Computed values

r²SCAN with HSE06 band edges run on ScSi on Si(110), with segregated S (remark: this method failed its lab check) finished: E_c − E_F at the interface = 0.36 eV, E_F − E_v at the interface = 0.76 eV
r²SCAN+rVV10 with HSE06 band edges run on F-43m AlP(110) on Cmc21 Bi2SiO5(110) finished: valence-band offset (film minus the substrate) = 1.82 eV
r²SCAN+rVV10 run on 1L molybdenum disulfide in contact with 1T-TaS2 finished: unrelaxed work of separation W_sep = 0.309 J m⁻², height of the monolayer above the substrate surface = 3.256 angstrom, contact work function = 5.196 eV
r²SCAN+rVV10 with HSE06 band edges run on Fm-3m CaSe(100) on I-42m Cu2ZnSiTe4(001) finished: valence-band offset (film minus the substrate) = -1.09 eV, conduction-band offset (film minus the substrate) = 0.88 eV
r²SCAN+rVV10 run on niobium tetratelluride (110)/boron arsenide (110) interface (remark: this method failed a lab check: work of separation) finished: work of separation = 0.89 J m⁻²
r²SCAN+rVV10 run on titanium digermanide (111)/Cr5B3(112) interface finished: work of separation = 4.13 J m⁻², minimum interfacial distance = 2.25 angstrom, CPD = -0.59 eV
r²SCAN with HSE06 band edges run on ZrNi/silicon(110) interface (remark: this method failed its lab check) finished: E_c − E_F at the interface = 0.34 eV, E_F − E_v at the interface = 0.78 eV
r²SCAN+rVV10 run on yttrium fluoride (010)/body-centered cubic tungsten(110) interface (remark: this method missed its lab check) finished: out-of-plane static permittivity of the film's bulk crystal = 8.93, electronic contribution to the film material's bulk dielectric constant along the normal = 2.59
r²SCAN with HSE06 band edges run on CaTi on amorphous ZrO2 (remark: a learned potential made the glass; doubtful) finished: E_F − E_v at the interface = 4.346 eV
r²SCAN run on NiAl on AlN(0001) finished: interfacial energy γ = 2.23 J m⁻²
r²SCAN+rVV10 with HSE06 band edges run on arsenic telluride (201)/Ca2ZnN2(001) finished: valence-band offset (film minus the substrate) = -0.36 eV, conduction-band offset (film minus the substrate) = -1.29 eV
r²SCAN+rVV10 with HSE06 band edges run on tungsten diselenide/zirconium triselenide heterobilayer (remark: this method failed a lab check: barrier for holes) finished: valence-band offset (bottom layer minus the top layer) = -0.534 eV